Formula & Symmetry & System & Theory & VBM depth below vacuum [eV] \\
\hline
Ag2GeS2Te & Imm2 & (010) surface, 11.9 Å film & hybrid DFT (HSE06) & 5.53 \\
(100) ordered Ga$_{0.4}$Al$_{0.6}$Sb surface & I$\bar{4}$m2 & 8.7 Å film & BEEF-vdW & 4.96 \\
Te2As2S & R-3m & sheet, 1 layer & HSE12s & 5.19 \\
Pb6S5Te & P2/m & (110) surface, 7.3 Å film & HSEsol+SOC & 5.54 \\
(110) Nb$_{2}$Sr$_{2}$O$_{7}$ surface & C2/m & 11.2 Å film & hybrid DFT (HSE06) & 7.16 \\
(100) CdLiCsTe$_{2}$ surface & I$\bar{4}$m2 & 11.5 Å film & DFT (PBEsol) & 4.41 \\
YCuO3 & Pbcm & (010) surface, 6.1 Å film & DFT (r2SCAN) & 5.62 \\
(100) HgTl$_{2}$SiSe$_{4}$ surface & I$\bar{4}$2m & 11.9 Å film & DFT (PBEsol) & 5.41 \\
Ba2MgAsSb & - & (100) film, about 10 Å thick (on the ordered crystal's own axes), with Sr for the outermost Ba & hybrid DFT (HSE06) & 3.94 \\
(001) Pb$_{3}$S$_{2}$I$_{2}$ surface & C2/m & 16.2 Å film & hybrid DFT (HSE06) & 5.96 \\
ZrICl & C2/m & free-standing 2D crystal, 2 layers & r²SCAN+D3(BJ) & 4.26 \\
(010) EuH$_{2}$ surface & Pnma & 5.4 Å film & DFT (r2SCAN) & 1.74 \\